DFT results

Li3Tl3CrBr8 (space group C2/m); r2SCAN+U+rVV10; formation energy: -1.2 eV per atom
Pd(BF4)F (space group C2/c); r2SCAN+rVV10; distance to the next valence band: 0.00 eV
LiLuP2S6 (space group C2/c); r2SCAN+rVV10; electrons per atom (filled shells, Lu 5d): 1.8; electrons per atom (filled shells, Lu 4f): 14; band centre from the valence band top (filled shells, Lu 4f): -3.63 eV; electrons per atom (filled shells, P 3p): 2.9; electrons per atom (filled shells, S 3p): 4.6; band centre from the valence band top (filled shells, S 3p): -1.99 eV
AgP3Se6 (space group C2); r2SCAN+rVV10; electron mass (at 19° from [101]): 0.55 m_e; electron mass (along b): 0.57 m_e; electron mass (at 13° from [10−1]): 1.1 m_e
NdIrSi3 (space group I4mm); DFT (r2SCAN); mean Bader basin volume (Nd): 18.5 Å³; mean Bader basin volume (Ir): 25.3 Å³; mean Bader basin volume (Si): 14.9 Å³
A15 Nb3Bi; DFT (r2SCAN); colour CIELAB (L*): 81; colour CIELAB (a*): -2; colour CIELAB (b*): 3; colour CIELAB (C*): 4
C24H22Cl6N6O4Zn (space group C2); r2SCAN+rVV10; mean Bader basin volume (Zn): 12.4 Å³; mean Bader basin volume (C): 9.1 Å³; mean Bader basin volume (O): 13.2 Å³; mean Bader basin volume (N): 13.3 Å³; mean Bader basin volume (H): 6.1 Å³; mean Bader basin volume (Cl): 30.5 Å³
Ag2AuSbS4 (space group Pmn21); DFT (r2SCAN); theoretical least direct gap: 0.91 eV; theoretical band gap with spin-orbit coupling: 0.85 eV
Sr2Pt2Sn (space group Immm); DFT (r2SCAN); interband ε2 (0.5 eV): 31; interband ε2 (0.75 eV): 21; interband ε2 (1 eV): 22; interband ε2 (1.25 eV): 23; interband ε2 (1.5 eV): 18; interband ε2 (2 eV): 11
Bi6ZrO8(PO4)2 (space group C2); DFT (r2SCAN); hole mass (at 11° from the normal to the ab plane): 1.7 m_e; hole mass (at 11° from a): 4.7 m_e; hole mass (along b): 8.6 m_e
YAu4In (space group Cmmm); DFT (r2SCAN); states at Fermi level with spin-orbit coupling: 0.38 per eV per atom
C10H9NO6 (space group P-1); r2SCAN+rVV10 shifted to the HSE06 gap; onset of direct absorption at 1 per μm: 4.28 eV; theoretical onset above band gap: 0.07 eV; onset of direct absorption at 10 per μm: 4.54 eV; direct absorption at 589 nm: 0.00 per μm; efficiency of an ideal solar cell 0.5 μm thick by direct absorption: 0.0 %
Y3In5O12 (space group Ia-3d); DFT (r2SCAN); r2SCAN gap without the coupling: 2.50 eV
LaPd2Al3 (space group P6/mmm); DFT (r2SCAN); interband ε2 (3 eV): 11; interband ε2 (5 eV): 7.8
C14H20Br2O2 (space group P21/c); r2SCAN+rVV10; distance to the next valence band: 0.00 eV
KLiZrTe3 (space group P21/m); r2SCAN with spin–orbit coupling; valence spin splitting: 0.00 meV; valence spin splitting coefficient α: 0.00 eV Å; conduction spin splitting: 0.00 meV; conduction spin splitting coefficient α: 0.00 eV Å
YMgAgIn (space group F-43m); DFT (r2SCAN); states at the Fermi level per eV per atom of its element (Y 4d): 0.61; states at the Fermi level per eV per atom of its element (Ag 4d): 0.036; states at the Fermi level per eV per atom of its element (In 5s): 0.011; states at the Fermi level per eV per atom of its element (In 5p): 0.33
Fe2Co13 (space group P-1); DFT (r2SCAN); elastic constant (C44): 128 GPa; elastic constant (C55): 91.7 GPa; elastic constant (C66): 87.0 GPa; elastic constant (C14): 20.1 GPa; elastic constant (C15): 31.7 GPa; elastic constant (C16): -34.9 GPa
ScNi9Zn2 (space group P4/mmm); DFT (r2SCAN); resistivity times mean free path along worst axis: 20.3 ×10⁻¹⁶ Ω m²; spin polarisation of current: 10 %
NaAg2CeBr6 (space group R3); r2SCAN+U; electron density of states mass: 31 m_e; effective density of conduction states at 300 K: 4.4e+21 per cm³; distance to the next conduction band of its spin: 0.00 eV; distance to the conduction bottom of the other spin: 0.56 eV; hole density of states mass: 25 m_e; effective density of valence states at 300 K: 3.2e+21 per cm³
LaCo6Zn6 (space group Immm); DFT (r2SCAN); plasma frequency: 3.65 eV; rms Fermi velocity: 4.38 ×10⁵ m/s; resistivity times mean free path: 19.6 ×10⁻¹⁶ Ω m²; lowest plasma frequency: 2.83 eV; highest plasma frequency: 4.83 eV; resistivity times mean free path along best axis: 12.1 ×10⁻¹⁶ Ω m²
CaAgBiS3 (space group P21/m); DFT (r2SCAN); volume: 23 Å³ per atom
K3ZnNi2F9 (space group P-3m1); r2SCAN+U; mean Bader charge (K): 0.90 e; mean Bader charge (Zn): 1.52 e; mean Bader charge (Ni): 1.49 e; mean Bader charge (F): -0.80 e
Mo3Rh2Ir3 (space group Immm); DFT (r2SCAN); elastic constant (C11): 511 GPa; elastic constant (C12): 245 GPa; elastic constant (C13): 231 GPa; elastic constant (C22): 455 GPa; elastic constant (C23): 238 GPa; elastic constant (C33): 481 GPa
SrY4Pd5 (space group P4/mmm); DFT (r2SCAN); nearest neighbours (Y–Pd): 2.92 Å; nearest neighbours (Sr–Pd): 3.32 Å
Au6GeBi2 (space group P-3m1); DFT (r2SCAN); resistivity times mean free path along worst axis: 15.0 ×10⁻¹⁶ Ω m²
ZnSb2H4F16 (space group P-1); r2SCAN+rVV10; electron mass (at 10° from [011]): 0.77 m_e; electron mass (at 8° from a): 0.81 m_e; electron mass (at 23° from b): 0.88 m_e
Cs3SrCd2Br9 (space group P-3m1); r2SCAN+rVV10; theoretical band gap: 2.8 eV
La2PdPt (space group R-3m); DFT (r2SCAN); mean Bader charge (La): 1.50 e; mean Bader charge (Pd): -1.38 e; mean Bader charge (Pt): -1.62 e
MnIn2F4 (space group I4/mmm); r2SCAN+U; volume: 17 Å³ per atom
Ag2AlSbS4 (space group P1); r2SCAN with spin–orbit coupling; r2SCAN gap with the coupling: 1.31 eV
SrAgAl (space group Pnma); DFT (r2SCAN); colour CIELAB (L*): 83; colour CIELAB (a*): -3; colour CIELAB (b*): -2; colour CIELAB (C*): 4